DFT results

Calculations on α-zirconium nitride iodide [Pmmn, No. 59] with r2SCAN+rVV10 yield an electron density-of-states effective mass of 1.25 mₑ, a minimum directional electron effective mass of 0.31 mₑ, an energy of the next band above the CBM at the same k-point, relative to the CBM of 1.78 eV, a m*_DOS,h of 0.71 mₑ, a hole effective mass in the lightest direction of 0.19 mₑ and a hole effective mass in the heaviest direction of 1.72 mₑ.
With DFT-r2SCAN, we obtain for Th4Os3 [I-43d, No. 220] a V/N of 24.7 Å^3/atom.
With r2SCAN+rVV10, from the optical spectrum, we obtain for Li7TlSe2 [I4/mmm, No. 139] a ħω_p (Drude) of 3.41 eV.
With DFT-HSE06, we obtain for Ga3PTe3 [Pc, No. 7] a calculated direct band gap of 0.66 eV.
With DFT-HSE06, we obtain for Sr2AuSb [Fm-3m, No. 225] an εs of 29.7.
With r2SCAN+D4, we obtain for Bi(OH)S [P2_1, No. 4] a calculated electronic band gap of 1.92 eV.
Calculations on LuRh [Pm-3m, No. 221] with DFT-r2SCAN yield a density of 12.46 g/cc, a cohesion energy of 5.90 eV atom⁻¹ and a DOS(EF) of 0.32 per eV per atom.
Calculations on Tl2W2O7 [Amm2, No. 38] with r2SCAN+rVV10 yield a lowest zone-center optical phonon frequency of 14 cm⁻¹ and a max. Gamma-point phonon frequency (incl. LO/TO splitting) of 927 cm⁻¹.
Calculations on Li2PdF4 [C2/m, No. 12] with DFT-r2SCAN yield a density of 3.71 g/cc, a decomposition energy (negative if stable) of 24 meV per atom and a cohesion energy of 3.93 eV atom⁻¹.
With G0W0@r2SCAN, we obtain for orthorhombic strontium tin oxide [Pnma, No. 62] an offset of the lowest direct bandgap above the fundamental bandgap in one-shot GW before excitonic corrections of 0.06 eV.
With r2SCAN+rVV10, we obtain for KMo3Te3 [P6_3/m, No. 176] a V/N of 26.4 Å^3/atom.
Calculations on GeSeS [Pmmn, No. 59] with DFT-HSE06 yield a calculated direct band gap of 1.34 eV.
Calculations on CsCl-type YbCd with phonons alone in r2SCAN, at 300 K yield an electron mean free path λ at 300 K (r2SCAN) of 11.3 nm.
With r2SCAN+rVV10, we obtain for PbLaCuS3 [Cmcm] a calculated direct band gap of 1.92 eV.
With anisotropic Eliashberg theory in r2SCAN, we obtain for Cu3Tl2Ga10 [I4/mmm, No. 139] an anisotropic Migdal–Eliashberg critical temperature Tc calculated with r²SCAN of 2.7 K.
Calculations on Bi2CdTe4 [R-3m, No. 166] with r2SCAN+rVV10 yield an εs of 57.8.
With DFT-r2SCAN, we obtain for Os3GaSiP [P212121] a density of 13.89 g/cc, a decomposition energy (negative if stable) of 134 meV per atom and a cohesion energy of 6.08 eV atom⁻¹.
Calculations on Dy2Sc3S6 [C2/m] with r2SCAN, for the best-conducting or the mean polarisation yield a lowest plasmon energy (best-conducting or mean polarization) of 2.08 eV.
Measurements on TiNb2 (Im-3m) find a superconducting temperature of 9.3 K. With anisotropic Eliashberg theory in PBEsol, we obtain for TiNb2 [P-3m1, No. 164] an anisotropic Eliashberg Tc of 14.8 K.
With r2SCAN+rVV10, we obtain for cubic Ba3AsI3 a density of 4.49 g/cc, a decomposition energy (negative if stable) of 74 meV per atom and a cohesion energy of 3.84 eV atom⁻¹.
With DFT-r2SCAN, we obtain for Li4CdSb2 [R3m, No. 160] a r2SCAN starting-point direct band gap of 0.88 eV.
With DFT-PBEsol, we obtain for PbCdS2 [R-3m, No. 166] a formation energy per atom of -0.54 eV atom⁻¹.
With DFT-r2SCAN, we obtain for FeNiSi2 [P2_1, No. 4] a formation energy per atom of -0.39 eV atom⁻¹.
With DFT-PBEsol, we obtain for Li2MgCd2Ga [Pmma, No. 51] a magnetization M of 0.00 μ_B/atom.